First-principles data

When La2ZnSnS5 in Cmc2_1, orthorhombic is calculated with r2SCAN + SOC (remark: The undoped crystal's own electrons and holes change the coefficient by 10 μV/K or more up to 10¹⁹ per cm³ at 900 K, and the second set's often at heavier doping and lower temperature too. Those values hang on the gap, and on giving electrons and holes the same relaxation time. r2SCAN usually makes a gap too narrow. HSE06 gives these bands a gap of 1.09 eV), the Seebeck coefficient S of the undoped material at 600 K is -25 μV K⁻¹ and the Seebeck coefficient S of the undoped material at 900 K is -55 μV K⁻¹. We ran r2SCAN + SOC on Ba8Bi4OF2 in I4/mmm (remark: The undoped crystal's own electrons and holes change the coefficient by 10 μV/K or more up to 10¹⁹ per cm³ at 300 K, up to 10¹⁹ at 600 K and up to 10²⁰ at 900 K, and the second set's often at heavier doping and lower temperature too. Those values hang on the gap, and on giving electrons and holes the same relaxation time. r2SCAN usually makes a gap too narrow. HSE06 gives these bands a gap of 0.38 eV) and found that its S_c (undoped, 300 K) is 169 μV K⁻¹, its S_c (undoped, 600 K) is 138 μV K⁻¹ and its S_c (undoped, 900 K) is 134 μV K⁻¹. When MgPd2PtO6 in Cmmm is calculated with HSE06 + SOC, the S_a (undoped, 300 K) is -422 μV K⁻¹, the S_a (undoped, 600 K) is -382 μV K⁻¹, the S_a (undoped, 900 K) is -364 μV K⁻¹, the undoped thermopower at 300 K with ∇T along b is -502 μV K⁻¹, the undoped thermopower at 600 K with ∇T along b is -361 μV K⁻¹ and the undoped thermopower at 900 K with ∇T along b is -356 μV K⁻¹. We ran r2SCAN + SOC on CdGa4As4Se in R3m, rhombohedral (remark: The undoped crystal's own electrons and holes change the coefficient by 10 μV/K or more up to 10¹⁸ per cm³ at 900 K, and the second set's often at heavier doping and lower temperature too. Those values hang on the gap, and on giving electrons and holes the same relaxation time. r2SCAN usually makes a gap too narrow. HSE06 gives these bands a gap of 1.04 eV) and found that its Seebeck coefficient S of the undoped material at 300 K is -810 μV K⁻¹. We ran HSE06 + SOC on Ge3As2Te6 in R3m, rhombohedral and found that its S_a (undoped, 300 K) is 46 μV K⁻¹, its S_a (undoped, 900 K) is 16 μV K⁻¹, its S_c (undoped, 300 K) is 48 μV K⁻¹, its S_c (undoped, 600 K) is 52 μV K⁻¹ and its S_c (undoped, 900 K) is 42 μV K⁻¹. When CaRhIn4 in Pmma, orthorhombic is calculated with HSE06 + SOC, the S_c (undoped, 600 K) is 0 μV K⁻¹ and the S_c (undoped, 900 K) is 0 μV K⁻¹. We ran r2SCAN + SOC on BaCuAs in P6_3/mmc, hexagonal (remark: The undoped crystal's own electrons and holes change the coefficient by 10 μV/K or more up to 10²⁰ per cm³ at 300 K, up to 10²⁰ at 600 K and up to 10²⁰ at 900 K, and the second set's often at heavier doping and lower temperature too. Those values, of which some even have their sign reversed, hang on the overlap, and on giving electrons and holes the same relaxation time. r2SCAN can close a real gap. HSE06 gives these bands a gap of 0.10 eV) and found that its Seebeck coefficient S of the undoped material at 900 K is 8 μV K⁻¹. When ReP3 in Pnma is calculated with r2SCAN + SOC (remark: The undoped crystal's own electrons and holes change the coefficient by 10 μV/K or more up to 10¹⁸ per cm³ at 300 K, up to 10²⁰ at 600 K and up to 10²⁰ at 900 K, and the second set's often at heavier doping and lower temperature too. Those values, of which some even have their sign reversed, hang on the gap, and on giving electrons and holes the same relaxation time. r2SCAN usually makes a gap too narrow. HSE06 gives these bands a gap of 0.39 eV), the Seebeck coefficient S of the undoped material at 300 K is 5 μV K⁻¹.